crystal & space group & system & method & surface formation energy [J/m2] \\
\hline
(010)-oriented URuB4 surface & Cmmm & 4.7 Å film & PET-MAD-S 1.6 (machine-learned potential) & 2.92 \\